DFT results

## alpha-quartz silicon(IV) oxide, F replacing O neighboring a vacant O site (F_O–Va_O), charge 0, spin 1/2, about C1 symmetry, nucleus: O with 2 Si at 1.61 Å, 3.47 Å from the atom with the most spin
r²SCAN on HSE06 geometries results
remark: in a test radical the isotropic part was over 25% off the all-electron value
¹⁷O Fermi contact term: -12.8 MHz
oxygen-17 anisotropic hyperfine constant b, defined by A∥ = a + 2b: -3.29 MHz

## indium gallium zinc oxide (space group P2/m, no. 10), Sn replacing In neighboring a Zn-on-Ga antisite (Sn_In–Zn_Ga), Ga and Zn ordered in rows, charge +1, spin 1/2, on the In site with 6 O at a mean 2.19 Å, about Cs symmetry, nucleus: O with 1 Ga at 1.94 Å and 2 Zn at 2.06 to 2.07 Å, with the most spin
DD-PBE0 on HSE06 geometries results
¹⁷O Fermi contact term: -52.5 MHz
oxygen-17 anisotropic hyperfine constant b, defined by A∥ = a + 2b: -121 MHz
oxygen-17 quadrupole coupling constant (QCC): -12.5 MHz
net spin within the atom's Voronoi cell: 0.793 electrons

## baddeleyite-type hafnium(IV) oxide, Ti at an interstitial site (Tiᵢ), charge +3, spin 1/2, about C1 symmetry, nucleus: O with 1 Ti at 1.95 Å and 3 Hf at 2.13 to 2.23 Å, 1.95 Å from the atom with the most spin
DD-PBE0 on HSE06 geometries results
¹⁷O Fermi contact term: -2.04 MHz
oxygen-17 anisotropic hyperfine constant b, defined by A∥ = a + 2b: -6.90 MHz
oxygen-17 quadrupole coupling constant (QCC): -0.76 MHz
net spin within the atom's Voronoi cell: 0.045 electrons

## α-aluminum(III) oxide (space group R3̄c, no. 167), Zr replacing Al (Zr_Al), charge -1, spin 1, about C3 symmetry, nucleus: O with 4 Al at 1.84 to 2.00 Å, 3.2 Å from the atom with the most spin, mean of 3 alike
HSE06 results
¹⁷O Fermi contact term: -6.04 MHz
oxygen-17 anisotropic hyperfine constant b, defined by A∥ = a + 2b: -0.76 MHz
oxygen-17 quadrupole coupling constant (QCC): 2.23 MHz
EFG asymmetry (Vxx − Vyy)/Vzz: 0.45
net spin within the atom's Voronoi cell: 0.022 electrons
local s-channel spin population (PAW-sphere projection): 0.001 electrons

## wurtzite ZnO (space group P63mc), Cu on Zn's site next to a vacancy of Zn, charge -1, spin 1, about Cs symmetry, nucleus: O with 1 Cu at 1.93 Å and 3 Zn at 1.96 to 2.00 Å, 1.93 Å from the atom with the most spin
PBEsol on HSE06 geometries results
¹⁷O Fermi contact term: -5.64 MHz
oxygen-17 anisotropic hyperfine constant b, defined by A∥ = a + 2b: 4.50 MHz
oxygen-17 quadrupole coupling constant (QCC): 1.06 MHz
net spin within the atom's Voronoi cell: 0.108 electrons

## anatase (titanium(IV) oxide), vacant O site neighboring a vacant Ti site (Va_O–Va_Ti), charge -1, spin 1/2, about Cs symmetry, nucleus: O with 3 Ti at 1.93 to 2.00 Å, 2.66 Å from the atom with the most spin, mean of 2 alike
PBEsol on HSE06 geometries results
remark: this charge is never the stable one
¹⁷O Fermi contact term: -8.81 MHz
oxygen-17 anisotropic hyperfine constant b, defined by A∥ = a + 2b: -11.1 MHz
oxygen-17 quadrupole coupling constant (QCC): -1.15 MHz
net spin within the atom's Voronoi cell: 0.071 electrons

## zircon (ZrSiO₄), vacant Si site (Va_Si), charge -1, spin 1/2, about C1 symmetry, nucleus: O with 1 O at 1.31 Å and 2 Zr at 2.20 to 2.32 Å, 1.31 Å from the atom with the most spin
DD-PBE0 on HSE06 geometries results
remark: the state is in doubt
¹⁷O Fermi contact term: -27.6 MHz
oxygen-17 anisotropic hyperfine constant b, defined by A∥ = a + 2b: -49.8 MHz
oxygen-17 quadrupole coupling constant (QCC): -13.8 MHz
net spin within the atom's Voronoi cell: 0.274 electrons

## β-gallium sesquioxide, O interstitial (Oᵢ), charge +1, spin 1/2, about C1 symmetry, nucleus: O with 3 Ga at 1.84 to 1.96 Å, 2.44 Å from the atom with the most spin
DD-PBE0 on HSE06 geometries results
¹⁷O Fermi contact term: -2.59 MHz
oxygen-17 anisotropic hyperfine constant b, defined by A∥ = a + 2b: -2.38 MHz
oxygen-17 quadrupole coupling constant (QCC): 5.15 MHz
net spin within the atom's Voronoi cell: 0.011 electrons